Simulation summary

We ran MACE-MPA-0 (machine-learned potential) on trigonal In3NAsSb (P3m1, trigonal) (uniaxial [1-100] strain of +1%, laterally clamped) and found that its strain energy E_s is 0.556 meV/atom and its uniaxial normal stress (compression negative) is 0.660 GPa.

We ran LDA on cubic AlIrFeTa (F-43m, cubic) and found that its formation enthalpy is -0.60 eV per atom.

When trigonal V3NbCN3 (P3m1, trigonal) is calculated with r2SCAN, the formation enthalpy is -1.01 eV per atom.

When Ba4Pt (Pm-3m) is calculated with r²SCAN+D3(BJ)-ATM, the volume is 50.9 Å³ per atom.